DFT results

## wurtzite AlN [P63mc], (10-10) surface, 8.1 Å film
r2SCAN meta-GGA results
surface energy per unit area: 2.39 J m⁻²

## orthorhombic ScNbSi2(100) surface [Pmn21, orthorhombic], 3.7 Å film
rVV10 results
remark: doubtful: it includes the strain energy of another functional's geometry
surface energy per unit area: 1.84 J m⁻²

## MgZn5S3Se3 [P3m1]
GGA-PBEsol results
lattice parameter along the a axis: 3.921 Å
unit-cell parameter c: 19.26 Å

## rhombohedral ordered ZnS0.25Se0.75(11-20) surface [R3m, rhombohedral], 9.8 Å film
GGA-PBEsol results
surface energy per unit area: 0.42 J m⁻²

## tetragonal ordered In0.2Ga0.4Al0.4As(100) surface [I-4m2, tetragonal], 4.1 Å film
PET-OMAD-S (machine-learned potential) results
surface energy per unit area: 0.57 J m⁻²

## InGaSSe [P-6m2], Pb substituting for Ga, 12.5% Pb
r2SCAN meta-GGA results
remark: doubtful: the moment doesn't fit the electron count, so bands are partly filled on this k-mesh
net spin magnetization integrated over the cell: 0.564 μ_B
largest local magnetic moment (spin contribution): 0.083 μ_B

## CrTaO4 [Cmmm], neutral Ta-on-Cr antisite, under -3% of biaxial strain in the (001) plane ({001} on the underlying tetragonal axes), 24-atom cell
GGA-PBE results
mean outward relaxation of the nearest neighbours around the defect: 0.013 Å
maximum displacement of a host atom from its unrelaxed position: 0.102 Å

## trigonal YAl3In2N6 [P3m1, trigonal], O atom occupying a N lattice site (ON) (site 1 of 6), 1 in 24
MACE-MPA-0 (machine-learned potential) results
substitution energy E_sub: -3.03 eV

## Pt2SSe3 [Pm], sheet, 2 layers
rev-vdW-DF2 results
average nearest-neighbour interatomic distance: 2.470 Å
out-of-plane distance between the outermost atoms: 7.861 Å
mean interlayer spacing ⟨d⟩: 5.140 Å

## monoclinic ordered Pd2Ge0.5Si0.5(100) surface [C2/m, monoclinic], 9.9 Å film
GGA-PBEsol results
average nearest-neighbour interatomic distance: 2.421 Å
film thickness (nucleus to nucleus): 7.835 Å
minimum atomic pair distance r_min: 2.359 Å

## trigonal InGaAlP3(11-20) surface [P3m1, trigonal], 6.0 Å film
GGA-PBEsol results
remark: doubtful: it includes the strain energy of another functional's geometry
surface energy per unit area: 0.89 J m⁻²

## hexagonal MoSSe [P-6m2, hexagonal], P atom occupying a Se lattice site (PSe), 1 in 8
DFT-LDA results
remark: doubtful: it includes the strain energy of another functional's geometry
substitution energy E_sub: 1.26 eV